Calculated properties

LAK on r2SCAN geometries run on am-InGaZnO4, O atom (bonded to 1 In, 1 Ga and 1 Zn; 3.11 Å from the defect) at interstitial H (charge -1; as H on metal; nearest metals Zn at 1.7 Å, Ga at 1.7 Å, Zn at 2.7 Å, Ga at 3.2 Å and Ga at 3.2 Å) (remark: such values missed their lab check; a learned potential made the glass; usually not the lowest form at this charge) finished: C_Q(¹⁷O) = 4.48 MHz
rev-vdW-DF2 run on isolated Hf adatom on an unsupported 1T-SnS2 monolayer (remark: such values missed their lab check) finished: (−2/−1) charge transition level above the VBM = 1.92 eV, (−2/−1) charge transition level below the CBM = -0.44 eV, vacuum-aligned ε(-1/-2) = -5.02 eV
r2SCAN+rVV10 run on rocksalt-structured Al0.67Sc0.33N with substitutional Y at a cation fraction of 16.7%, zero stress, one Al24Sc16Y8N48 special quasirandom structure (SQS) (remark: the same calculation in HSE06 missed its lab check) finished: calculated band gap (counting any defect levels) = 1.14 eV
r2SCAN with semicore states run on non-crystalline In–Ga–Zn oxide with [In]:[Ga]:[Zn] = 5:1:3, In atom (bonded to 6 O at 2.11 to 2.35 Å), non-defective cell, melt-quench realization 2 (remark: such values missed their lab check, which had only other elements; a learned potential made the glass; the sign means little, as η is near 1) finished: ¹¹⁵In quadrupole coupling C_Q (eQV_zz/h) = 140 MHz
rev-vdW-DF2//PBE0-D3(BJ) run on the gas-phase reaction SiH2(CH3)2 → SiH2CH3 + CH3 (remark: not checked against measurements) finished: 298 K enthalpy of reaction = 361.5 kJ mol⁻¹
RPBE//rev-vdW-DF2 run on cyclo-[CH(SiH3)CHCHCHCH] on Si-terminated CoSi2(111) (remark: the same calculation in rev-vdW-DF2 missed its lab check) finished: adsorbate binding energy (negative = attractive) = 0.42 eV, ΔE_f (vs. SiH4(g), CH4(g), H2(g)) = 7.09 eV
r2SCAN run on GaN (No. 186), ordered alloy with Si on 1 of 8 N sites, B4 parent lattice, cell formula Ga8N7Si, cell symmetry P3m1, total charge 0, tensile axis [0001], uniaxial stress conditions finished: volumetric strain at a tensile strain of 10% = 6.9 %, volumetric strain at a tensile strain of 10.3% = 7.1 %, volumetric strain at a tensile strain of 12.5% = 9.9 %
B2GP-PLYP-D3(BJ)//ωB97X-D3(BJ) run on gaseous CF3CH2CF3, name: 1,1,1,3,3,3-hexafluoropropane finished: vertical IE = 13.90 eV, adiabatic ionisation energy = 12.69 eV
DD-r2SCAN run on zinc blende InP, V_{In}–O_{P} complex, ground-state configuration in each charge state finished: (−2/−1) charge transition level above the VBM = 0.71 eV, linear pressure coefficient of ε(-1/-2) − E_VBM = -29 meV/GPa, rate of change with pressure of E_C − E_T for the (-1/-2) level = 116 meV/GPa
scalar-relativistic MP2 run on isolated neutral Li–V diatomic system, lowest state found, head-on (180° c.m. scattering), c.m. energies (remark: not checked against measurements; less sure, as one determinant describes the pair poorly) finished: minimum interatomic separation R_min in a collision at 1 eV = 1.725 Å
PBEsol ΔSCF on r2SCAN+rVV10 geometries run on amorphous Al2O3 with a surface OH density of 7.2 nm⁻², surface O atom (bonded to 3 Al, and to Ti of the adsorbate; 1.8 Å below the adsorbate-free surface's top heavy atom) beside intact adsorbed TiF4, areal coverage of 0.90 per square nanometer (remark: its lab check passed, but had no case like this; one small patch, and a learned potential made the glass; the surface is metastable, as it has a lower form; partly dissociated, with a bond stretched by over 18%; a bond of the surface opens) finished: O 1s XPS peak position on a binding-energy scale zeroed at the adsorbate-free surface's vacuum level and calibrated with one measured line = 535.99 eV, ΔBE(O 1s) vs. the substrate peak = -0.05 eV
DD-PBE0 on HSE06 geometries run on beta-Ga2O3, Mn_{Ga} defect, charge 0, spin 2, on the Ga site with 6 O at a mean 2.00 Å, about C1 symmetry, nucleus: Mn with 6 O at 1.92 to 2.21 Å, part of the defect and with the most spin (remark: not checked against measurements) finished: ⁵⁵Mn quadrupole coupling constant C_Q = -61.0 MHz
B2GP-PLYP-D3(BJ)//ωB97X-D3(BJ) run on dissociation of gaseous AsH2(NH2) into AsH2 and NH2 (remark: not checked against measurements) finished: bond dissociation energy at 0 K = 2.65 eV
ωB97X-D3(BJ) run on gaseous CoCp(CO)(N2)⁺, doublet, cation of: carbonyl(cyclopentadienyl)(dinitrogen)cobalt finished: shortest Co–C bond length (central atom to ligand) = 1.867 Å, longest centre–ligand distance r_max(Co–C) = 2.145 Å, center-to-ligand Co-N separation = 1.936 Å, C–Co–Cp bond angle = 126 °, angle between the Co–C and Co–N bonds = 100 °, ∠Cp–Co–N = 129 °
RPBE//r2SCAN+rVV10 run on clean AlN(10-10), reaction Zn (adatom) + Al (top layer) → Zn (top layer) + Al (adatom) (an adatom's exchange into the top layer), 1.23 nm² cell (remark: not checked against measurements) finished: E_rxn = 1.63 eV
r2SCAN run on non-crystalline In–Ga–Zn oxide with [In]:[Ga]:[Zn] = 1:1:4, O atom (bonded to 2 Ga and 1 Zn; 3.56 Å from the defect) at interstitial H (charge -1; as a hydroxyl; nearest metals Ga at 2.5 Å, Zn at 2.6 Å, Zn at 2.6 Å, In at 2.6 Å and Zn at 2.7 Å) (remark: not checked against measurements; a learned potential made the glass; it may ionize in a larger cell; metals trap two of the electrons, and in HSE06 such forms are almost never as stable as charge +1; without the cell's charged background, about 0.2 eV higher per unit of positive charge; with the core hole its sign may differ) finished: initial-state O 1s core-level binding energy shift relative to the O average in the defect-free film = 0.12 eV, defect-induced initial-state shift in the O 1s binding energy of the same atom = -0.11 eV